Calculated properties

DFT (PBEsol) run on clean 2×1-reconstructed Si(001) surface, band of the Ge-Si stretch of SiH3 bonded to Ge (mixed with the motion of the slab's own bonds; one mode per cell) at the reacting site after the step SiH4(g) → SiH3* + H* (at neighbouring atoms of two dimers in one row (bare Si and bare Ge)), 2.4 nm² surface cell (remark: the product may have lower forms) finished: mean bond length ⟨r⟩ of the stretching bonds = 2.375 Å